DFT results

Calculations on Ti3Mo2 [R-3m] (+1% biaxial strain parallel to (0001)) with HISS yield a mean atomic volume of 16.4 Å3/atom.
Calculations on B2AsP [P3m1] (1 + 1 superlattice) with DFT (PBEsol) yield a mean atomic volume of 12.6 Å3/atom.
Calculations on ordered PbS0.5Se0.25Te0.25 [Cm] with MACE-MPA-0 (machine-learned potential) (remark: doubtful: it relaxed to a cell whose proportions differ from the given one's by over 8%) yield a frequency of the lowest Γ-point optical mode (negative values denote imaginary frequencies) of 20.89 1/cm.
Calculations on ScAgTe2 [P-3m1] with DFT (LDA) yield a formation enthalpy of -0.79 eV per atom.